bare Ni(111), ordered monolayer of the thiol C10H5F17S (R-SH → RS* + ½ H2, R = 1H,1H,2H,2H-perfluorodecyl), 2.75 molecules per nm², 1 per cell; optB88-vdW on rev-vdW-DF2 geometries (remark: not checked against measurements; uncertain by about 0.2 μB); change in spin moment of the ferromagnetic slab upon adsorption: -0.6 μB per molecule